DFT results

PW91 gives ZrCuPb (P63/mmc) (+1.2% biaxial strain in the (0001) plane) a calculated band gap Eg of 0.0 eV.
LDA gives barium zinc nitride (Ba2ZnN2) (I4/mmm, no. 139) ((100) in-plane biaxial strain of -1%) a calculated band gap Eg of 0.3 eV.
PBE gives palladium platinum telluride (PdPtTe2) (P-3m1, no. 164) (+2.4% [1-100] uniaxial strain, lateral dimensions fixed) a calculated band gap Eg of 0.0 eV.
LDA predicts that In4NAs3 (R3m, no. 160) (biaxially strained by +2.4% in the (10-10) plane, cell otherwise fixed) has a calculated band gap Eg of 0.0 eV.